Calculated properties

When Br$_\text{Se}$ in 2H-WSe$_{2}$ is calculated with DD-RSH-CAM, the shortest Br–W separation, defect charge +1 is 2.57 Å, the distance of the Br atom from the lattice site, charge +1 is 0.05 Å, the shortest Br–W separation, defect charge 0 is 2.60 Å and the distance of the Br atom from the lattice site, charge 0 is 0.12 Å.